Simulation summary

## thermal ALD of Ru on Ru(0001) from Ru(dmpd)2, then CH3CH2I, then H2, doses: 10 Pa for 2 s then 100 Pa for 10 s then 100 Pa for 10 s, with 5 s purges, dmpd: 2,4-dimethylpentadienyl
a mean-field microkinetic model on r2SCAN+rVV10//rev-vdW-DF2 (worse than guessing on published processes) results
remark: this model missed its lab check; the model has no sink for the precursor's carbon, so any that stays limits growth; no sign that the precursor is stable
ALD window upper limit (scan range 50–400 °C): 400 °C

## thermal ALD of Rh on Rh(211) from Rh(CH2CHCHCH2)Cp, then NH3, doses: 10 Pa for 2 s then 100 Pa for 10 s, with 5 s purges
a mean-field microkinetic model on optB88-vdW//rev-vdW-DF2 (worse than guessing on published processes) results
remark: this model missed its lab check; every site acts as a step edge in the model; the precursor already loosens a ligand as it lands; the model has no sink for the precursor's carbon, so any that stays limits growth; no sign that the precursor is stable
ALD window upper limit (scan range 50–400 °C): 400 °C

## Mo-on-Mo(110) thermal ALD (MoH(C5H5)(CO)3 → O2), doses: 10 Pa for 2 s then 100 Pa for 10 s, with 5 s purges
a mean-field microkinetic model on rev-vdW-DF2 (worse than guessing on published processes) results
remark: this model missed its lab check; the model has no sink for the precursor's carbon, so any that stays limits growth; no sign that the precursor is stable; saturation is unsure, as dense layers rebuild the surface; rests on which adsorbates are assumed to crowd each other; the precursor may go on decomposing, so the real window may end far lower; the film may be impure
ALD window upper limit (scan range 50–400 °C): 400 °C

## thermal ALD of Ir on Ir(111) using sequential pulses of Ir(EtCp)(COD), NH3 and H2, doses: 10 Pa for 2 s then 100 Pa for 10 s then 100 Pa for 10 s, with 5 s purges, cod: 1,5-cyclooctadiene
a mean-field microkinetic model on r2SCAN+rVV10//rev-vdW-DF2 (worse than guessing on published processes) results
remark: this model missed its lab check; the model has no sink for the precursor's carbon, so any that stays limits growth; no sign that the precursor is stable
ALD window upper limit (scan range 50–400 °C): 400 °C